{"formula": "In3Al2N2P3", "sg": "R3m", "xc": "PET-MAD-S 1.6 (machine-learned potential)", "VRH shear modulus G [GPa]": 44.70, "E_VRH [GPa]": 115.4, "C11 [GPa]": 160.1, "C12 [GPa]": 59.21, "C13 [GPa]": 49.54, "C33 [GPa]": 190.8}
{"formula": "CsCuF3", "sg": "P4/mbm", "xc": "MACE-MPA-0 (machine-learned potential)", "VRH shear modulus G [GPa]": 16.15, "E_VRH [GPa]": 39.06, "C11 [GPa]": 35.92, "C12 [GPa]": 5.38, "C13 [GPa]": 11.82, "C33 [GPa]": 95.50}
{"formula": "LiLuPtGe", "sg": "F-43m", "xc": "optB86b-vdW", "VRH shear modulus G [GPa]": 42.92, "E_VRH [GPa]": 113.5, "C11 [GPa]": 138.5, "C12 [GPa]": 89.87, "C44 [GPa]": 62.77, "VRH Poisson's ratio": 0.322}
{"formula": "SrCl2 (strontium dichloride)", "sg": "R-3m", "observed": "SrCl2 (fluorite, Fm-3m): shear modulus 14.69 GPa (300 K, Hill average from single-crystal constants, resonance)", "xc": "DFT (LDA)", "remark": "doubtful: it relaxed to a cell whose proportions differ from the given one's by over 8%", "VRH shear modulus G [GPa]": 9.28, "E_VRH [GPa]": 24.98, "C11 [GPa]": 52.96, "C12 [GPa]": 29.12, "C13 [GPa]": 20.52, "C33 [GPa]": 24.61}
{"formula": "Sn2Zr2S7Se", "sg": "P3m1", "xc": "PET-OMat-S+D3(BJ) (machine-learned potential)", "VRH shear modulus G [GPa]": 24.98, "E_VRH [GPa]": 61.91, "C11 [GPa]": 130.6, "C12 [GPa]": 32.77, "C13 [GPa]": 13.15, "C33 [GPa]": 40.04}
{"formula": "La2FeCuGe2", "sg": "P-6m2", "xc": "PET-OMat-S (machine-learned potential)", "VRH shear modulus G [GPa]": 34.21, "E_VRH [GPa]": 87.96, "C11 [GPa]": 123.7, "C12 [GPa]": 51.55, "C13 [GPa]": 46.17, "C33 [GPa]": 89.37}
{"formula": "C26H26I2N2S3", "sg": "P-1", "xc": "rVV10", "VRH shear modulus G [GPa]": 4.50, "E_VRH [GPa]": 12.26, "VRH Poisson's ratio": 0.362}
{"formula": "KNbSe2", "sg": "P63/mmc", "xc": "DFT-PBEsol", "VRH shear modulus G [GPa]": 40.97, "E_VRH [GPa]": 101.3, "C11 [GPa]": 118.1, "C12 [GPa]": 39.99, "C13 [GPa]": 31.99}
{"formula": "VMo3", "sg": "Fm-3m", "case": "at 5 GPa", "xc": "SevenNet-0 (machine-learned potential)", "VRH shear modulus G [GPa]": 23.37, "E_VRH [GPa]": 68.22, "C11 [GPa]": 355.6, "C12 [GPa]": 244.5, "C44 [GPa]": 11.92, "VRH Poisson's ratio": 0.460}
{"formula": "Zr2Au4Cd3", "sg": "P-3m1", "xc": "PET-MAD-S 1.6 (machine-learned potential)", "VRH shear modulus G [GPa]": 22.27, "E_VRH [GPa]": 62.41, "C11 [GPa]": 164.2, "C12 [GPa]": 91.00, "C13 [GPa]": 75.67, "C33 [GPa]": 143.3}
{"formula": "Pb6SnSTe6", "sg": "R3m", "xc": "PET-OMAD-S (machine-learned potential)", "VRH shear modulus G [GPa]": 20.85, "E_VRH [GPa]": 53.64, "C11 [GPa]": 69.51, "C12 [GPa]": 21.58, "C13 [GPa]": 35.25, "C33 [GPa]": 53.09}
{"formula": "VCo3Ge3Si", "sg": "R3", "xc": "PET-OMat-S (machine-learned potential)", "VRH shear modulus G [GPa]": 69.78, "E_VRH [GPa]": 182.2, "C11 [GPa]": 248.2, "C12 [GPa]": 104.0, "C13 [GPa]": 115.4, "C33 [GPa]": 240.8}
{"formula": "RbYbBr3", "sg": "Pm-3m", "xc": "MACE-MPA-0 (machine-learned potential)", "VRH shear modulus G [GPa]": 11.57, "E_VRH [GPa]": 29.55, "C11 [GPa]": 45.95, "C12 [GPa]": 10.05, "C44 [GPa]": 8.57, "VRH Poisson's ratio": 0.276}
{"formula": "LiAlSe2 (lithium aluminum diselenide)", "sg": "I-42d", "xc": "DFT-PBEsol", "VRH shear modulus G [GPa]": 16.98, "E_VRH [GPa]": 44.55, "C11 [GPa]": 55.80, "C12 [GPa]": 25.87, "C13 [GPa]": 35.03}
{"formula": "antifluorite dilithium selenide", "xc": "DFT-PBEsol", "VRH shear modulus G [GPa]": 26.97, "E_VRH [GPa]": 64.45, "C11 [GPa]": 68.45, "C12 [GPa]": 18.59, "C44 [GPa]": 28.41}
{"formula": "V3MnAl2C2", "sg": "P3m1", "xc": "PET-OMat-S (machine-learned potential)", "VRH shear modulus G [GPa]": 117.9, "E_VRH [GPa]": 283.4, "C11 [GPa]": 312.7, "C12 [GPa]": 71.03, "C13 [GPa]": 90.81, "C33 [GPa]": 292.2}
{"formula": "Pt2ZnAl2", "sg": "P-3m1", "case": "at 8 GPa", "xc": "PET-MAD-S 1.6 (machine-learned potential)", "VRH shear modulus G [GPa]": 70.34, "E_VRH [GPa]": 186.4, "C11 [GPa]": 259.2, "C12 [GPa]": 139.4, "C13 [GPa]": 124.2, "C33 [GPa]": 304.9}
{"formula": "Sr4ZnCd", "sg": "P4/nmm", "xc": "PET-MAD-S 1.6 (machine-learned potential)", "VRH shear modulus G [GPa]": 12.59, "E_VRH [GPa]": 30.26, "C11 [GPa]": 36.76, "C12 [GPa]": 5.89, "C13 [GPa]": 9.85, "C33 [GPa]": 27.97}
{"formula": "Nb2Pt3", "sg": "I4/mmm", "xc": "PET-OMAD-S (machine-learned potential)", "VRH shear modulus G [GPa]": 102.4, "E_VRH [GPa]": 265.9, "C11 [GPa]": 376.1, "C12 [GPa]": 92.45, "C13 [GPa]": 171.4, "C33 [GPa]": 364.1}
{"formula": "GaAl6BN8", "sg": "P3m1", "xc": "PET-OMat-S (machine-learned potential)", "VRH shear modulus G [GPa]": 80.28, "E_VRH [GPa]": 211.9, "C11 [GPa]": 295.5, "C12 [GPa]": 194.3, "C13 [GPa]": 95.13, "C33 [GPa]": 405.1}
{"formula": "RhNi3Cu4", "sg": "I4/mmm", "xc": "MACE-MPA-0 (machine-learned potential)", "VRH shear modulus G [GPa]": 62.29, "E_VRH [GPa]": 165.1, "C11 [GPa]": 198.1, "C12 [GPa]": 140.9, "C13 [GPa]": 135.6, "C33 [GPa]": 199.4}
{"formula": "WCu3Al2", "sg": "P63/mmc", "xc": "SevenNet-0 (machine-learned potential)", "VRH shear modulus G [GPa]": 25.96, "E_VRH [GPa]": 73.03, "C11 [GPa]": 174.2, "C12 [GPa]": 118.9, "C13 [GPa]": 96.07, "C33 [GPa]": 202.4}
{"formula": "PdCuZn4", "sg": "C2/m", "xc": "PET-OMAD-S (machine-learned potential)", "VRH shear modulus G [GPa]": 42.80, "E_VRH [GPa]": 115.1, "VRH Poisson's ratio": 0.344, "aggregate compressional wave velocity VP [km/s]": 4.469, "S-wave velocity of the polycrystalline material [km/s]": 2.178, "elastic-constant Debye temperature TD [K]": 308.0}
{"formula": "Hg3STe2", "sg": "Imm2", "xc": "PET-OMat-S (machine-learned potential)", "VRH shear modulus G [GPa]": 13.42, "E_VRH [GPa]": 35.87, "VRH Poisson's ratio": 0.336, "aggregate compressional wave velocity VP [km/s]": 2.716, "S-wave velocity of the polycrystalline material [km/s]": 1.349, "elastic-constant Debye temperature TD [K]": 140.0}